Experiment gives RuTe2 (Pa-3) a density of 9.066 g/cm³ (pyrite).
Q: What does r2SCAN+rVV10 give for RuTe2 (Pa-3)?
A: The calculated density is 8.96 g/cm^3 and the cohesive energy is 4.31 eV per atom.

Q: What does r2SCAN+U give for YNi2F7 (P2_12_12_1)?
A: The calculated density is 4.93 g/cm^3 and the formation energy ΔEcp relative to the most competing phases is 97 meV atom⁻¹.

Q: What does r²SCAN give for Ca3RuO5 (P-1)?
A: The calculated density is 4.27 g/cm^3, the formation energy ΔEcp relative to the most competing phases is 54 meV atom⁻¹, the cohesive energy is 5.50 eV per atom and the density of states at the Fermi energy is 0.21 per eV per atom.

Q: What does r²SCAN give for Li8Ti9C79 (Cmmm)?
A: The calculated density is 2.58 g/cm^3, the formation energy ΔEcp relative to the most competing phases is 58 meV atom⁻¹, the cohesive energy is 6.98 eV per atom and the density of states at the Fermi energy is 0.15 per eV per atom.

Q: What does r2SCAN+rVV10 give for CuAu5Se3 (P4/nmm)?
A: The calculated density is 12.82 g/cm^3, the formation energy ΔEcp relative to the most competing phases is 135 meV atom⁻¹, the cohesive energy is 3.42 eV per atom and the density of states at the Fermi energy is 0.39 per eV per atom.

Q: What does r2SCAN+U give for Sr2Ti2AsF5 (P4/nmm)?
A: The calculated density is 4.30 g/cm^3, the formation energy ΔEcp relative to the most competing phases is -12 meV atom⁻¹ and the density of states at the Fermi energy is 0.01 per eV per atom.

Q: What does r2SCAN+rVV10 give for K3Mg3Al5Ir4O24 (P312)?
A: The calculated density is 4.35 g/cm^3 and the cohesive energy is 5.19 eV per atom.

Task: estimate the r²SCAN result for Sc5C3As (Cmcm).
Answer: calculated density 3.99 g/cm^3, formation energy ΔEcp relative to the most competing phases 19 meV atom⁻¹, cohesive energy 5.94 eV per atom and density of states at the Fermi energy 0.20 per eV per atom

Task: estimate the r²SCAN result for L12 FeNi3.
Answer: calculated density 8.89 g/cm^3, formation energy ΔEcp relative to the most competing phases -29 meV atom⁻¹, cohesive energy 4.77 eV per atom and density of states at the Fermi energy 0.60 per eV per atom

Q: What does r2SCAN+rVV10 give for YAl3Se6 (P2/m)?
A: The calculated density is 3.95 g/cm^3, the formation energy ΔEcp relative to the most competing phases is 59 meV atom⁻¹ and the cohesive energy is 4.42 eV per atom.

Task: estimate the r²SCAN result for Mn3Co2Ge5 (P2/m).
Answer: calculated density 7.09 g/cm^3, formation energy ΔEcp relative to the most competing phases 100 meV atom⁻¹, cohesive energy 3.93 eV per atom and density of states at the Fermi energy 0.50 per eV per atom

Task: estimate the r2SCAN+rVV10 result for Bi3NbO5 (P-1).
Answer: calculated density 8.43 g/cm^3

Task: estimate the r²SCAN result for Sc3VFe5 (C2/c).
Answer: calculated density 5.68 g/cm^3, formation energy ΔEcp relative to the most competing phases -10 meV atom⁻¹, cohesive energy 4.60 eV per atom and density of states at the Fermi energy 0.48 per eV per atom

Task: estimate the r²SCAN result for ZnGaAlO4 (Imma).
Answer: calculated density 5.44 g/cm^3, formation energy ΔEcp relative to the most competing phases 5 meV atom⁻¹ and cohesive energy 5.20 eV per atom

When TlBiTe2 (rhombohedral, R-3m) is measured, the density is 8.06 g/cm³ (experimental density).
Task: estimate the r²SCAN result for TlBiTe2 (R-3m).
Answer: calculated density 7.74 g/cm^3, formation energy ΔEcp relative to the most competing phases 53 meV atom⁻¹, cohesive energy 2.53 eV per atom and density of states at the Fermi energy 0.05 per eV per atom

Task: estimate the r2SCAN+U result for NiCoIr2O6 (P1).
Answer: calculated density 9.44 g/cm^3 and formation energy ΔEcp relative to the most competing phases 125 meV atom⁻¹

Q: What does r2SCAN+rVV10 give for Rb2PdCr2Te4 (Pm)?
A: The calculated density is 5.69 g/cm^3, the formation energy ΔEcp relative to the most competing phases is 64 meV atom⁻¹, the cohesive energy is 3.28 eV per atom and the density of states at the Fermi energy is 0.32 per eV per atom.

When SbO2 (cervantite, Pna21) is measured, the density is 6.641 g/cm³ (X-ray density). When SbO2 (phase not stated) is measured, the cohesive energy is 4.1853 eV per atom (0 K).
Task: estimate the r²SCAN result for SbO2 (C2).
Answer: calculated density 5.54 g/cm^3, formation energy ΔEcp relative to the most competing phases 171 meV atom⁻¹ and cohesive energy 4.07 eV per atom

Q: What does r2SCAN+U+rVV10 give for CoMoF7 (P2_1/m)?
A: The calculated density is 3.64 g/cm^3 and the formation energy ΔEcp relative to the most competing phases is 40 meV atom⁻¹.

Q: What does r2SCAN+U+rVV10 give for W2MoO7 (Cmmm)?
A: The calculated density is 7.54 g/cm^3, the formation energy ΔEcp relative to the most competing phases is 227 meV atom⁻¹ and the density of states at the Fermi energy is 0.15 per eV per atom.

Task: estimate the r²SCAN result for MnCoGe4 (I4/m).
Answer: calculated density 7.40 g/cm^3, formation energy ΔEcp relative to the most competing phases 163 meV atom⁻¹, cohesive energy 3.87 eV per atom and density of states at the Fermi energy 0.23 per eV per atom

Task: estimate the r²SCAN result for CaMn2GeN4 (I-42m).
Answer: calculated density 5.01 g/cm^3, formation energy ΔEcp relative to the most competing phases 72 meV atom⁻¹ and cohesive energy 4.57 eV per atom

Q: What does r²SCAN give for Nd2PtGe2 (I4_1/amd)?
A: The calculated density is 8.82 g/cm^3 and the density of states at the Fermi energy is 0.551 per eV per atom.

Task: estimate the r²SCAN result for Sc6Rh8Ir8Si7 (Fm-3m).
Answer: calculated density 10.90 g/cm^3, cohesive energy 6.37 eV per atom and density of states at the Fermi energy 0.484 per eV per atom

Experimentally, MgB2 (P6/mmm) has a density of 2.6 g/cm³ and a cohesive energy of 323.3 kcal/mol (derived from formation enthalpy at 298 K).
Task: estimate the r²SCAN result for hexagonal MgB2.
Answer: calculated density 2.66 g/cm^3, cohesive energy 4.88 eV per atom and density of states at the Fermi energy 0.217 per eV per atom

Q: What does r2SCAN+rVV10 give for RePdP2 (P21/c)?
A: The calculated density is 10.05 g/cm^3, the formation energy ΔEcp relative to the most competing phases is 28 meV atom⁻¹, the cohesive energy is 5.32 eV per atom and the density of states at the Fermi energy is 0.09 per eV per atom.

Q: What does r2SCAN+rVV10 give for K2HgSn (P63/mmc)?
A: The calculated density is 4.79 g/cm^3, the formation energy ΔEcp relative to the most competing phases is 31 meV atom⁻¹, the cohesive energy is 1.79 eV per atom and the density of states at the Fermi energy is 0.04 per eV per atom.

Task: estimate the PBEsol result for Zr2Co2NiCuAl2 (R3m).
Answer: calculated density 7.13 g/cm^3, formation energy ΔEcp relative to the most competing phases 53 meV atom⁻¹ and density of states at the Fermi energy 0.76 per eV per atom

Task: estimate the r2SCANh result for ordered FrNdMg0.5Cd0.5Po3 (Amm2).
Answer: calculated density 6.83 g/cm^3

Task: estimate the r2SCAN+rVV10 result for TiSeF8 (P-421c).
Answer: calculated density 3.16 g/cm^3, formation energy ΔEcp relative to the most competing phases -3 meV atom⁻¹ and cohesive energy 4.22 eV per atom

Task: estimate the r2SCAN+U result for Y2Cu2O5 (I4_1/amd).
Answer: calculated density 5.27 g/cm^3 and formation energy ΔEcp relative to the most competing phases 274 meV atom⁻¹

Task: estimate the r²SCAN result for Sc3Ag (I4/mcm).
Answer: calculated density 4.55 g/cm^3, cohesive energy 3.87 eV per atom and density of states at the Fermi energy 0.247 per eV per atom